Within r2SCAN molecular dynamics, the recoil ejection of SiF2(OH) from the surface of α-cristobalite SiO2(101) bearing 4.9 F per nm², subsequently dosed with 3.7 HF per nm² (single trajectory, recoil energy 13.49 eV, whole SiF2(OH) group kicked along the outward surface normal, 1 Si–O bond to the surface, group's Si atom 1.03 Å below the topmost atom, 1.63 nm² cell, 0 K) is found to have a magnetic moment within the SiF2(OH)'s atomic spheres (at 10.3 fs) of 0.00 μB, a magnetic moment within the SiF2(OH)'s atomic spheres (at 20.8 fs) of 0.00 μB, a magnetic moment within the SiF2(OH)'s atomic spheres (at 32.06 fs) of 0.00 μB, a magnetic moment within the SiF2(OH)'s atomic spheres (at 46.43 fs) of 0.00 μB, a magnetic moment within the SiF2(OH)'s atomic spheres (at 65.93 fs) of 0.00 μB and a magnetic moment within the SiF2(OH)'s atomic spheres (at 91.43 fs) of 0.00 μB.